Formula  Symmetry  Functional  ΔE(VB1–VB2) [eV]
RbP2IO8  C2/m  DFT (r2SCAN)  0.64
F6 Fr2 K1 La1  Fm-3m  DFT (r2SCAN)  0.00